Computed values

CaBi2S4 (space group R-3m), sheet, 1 layer by r2SCAN => E_vac − E_CBM 4.7 eV
chalcopyrite zinc tin diarsenide, substitutional molybdenum impurity at the tin site (MoSn), 1 in 8 by rMS-RPBEl (remark: doubtful: it includes the strain energy of another functional's geometry) => ΔE_sub 1.9 eV
SrRuP (100) (space group P4/nmm), 6.0 Å film by r2SCAN => near-Fermi-level density of states (DOS, window half-width ≈ 0.2 eV) 0.758 states/eV per atom
CdSnSiO5 (space group C2/c), substitutional aluminum impurity at the silicon site (AlSi), 1 in 4 by r2SCAN => computed largest energy gap near the Fermi level 2.829 eV, computed energy separation between the highest filled and lowest empty states 0.000 eV